| crystal | space group | theory | surface energy [J/m²] |
|---|---|---|---|
| In2CdSiAs4 (102) surface | I-42m, No. 121 | r²SCAN+rVV10 | 0.73 |